Simulation summary

zinc blende cadmium sulfide (space group F4̄3m), Sn_S defect by r2SCAN → nearest-neighbour Sn–S distance, charge state +4 2.60 angstrom, off-centre displacement of the Sn atom at charge +4 1.99 angstrom